Calculated properties

[r2SCAN meta-GGA] K3H2Cl in P-3m1: volume = 25.8 Å³ per atom
[r2SCAN+D3(BJ)-ATM] AlHfZn4 in P6/mmm: volume = 15.4 Å³ per atom